[r2SCAN] Mg2CdS3 (Fdd2): first-neighbor distance r(Mg–S) = 2.44 angstrom, first-neighbor distance r(Cd–S) = 2.54 angstrom